| crystal | space group | system | theory | computed band gap [eV] |
|---|---|---|---|---|
| YScNi2Zn | Imm2 | - | GGA-PBEsol | 0.00 |
| NbCoAs | Pnma | (010) face, t_film = 5.6 Å | GGA-PBEsol | 0.00 |
| Rb2MoO2S2 | C2/c | (001) face, t_film = 8.4 Å | sX-LDA | 3.12 |
| La3Co3Bi | P6_3/m | (0001) face, t_film = 10.6 Å | r2SCAN meta-GGA | 0.00 |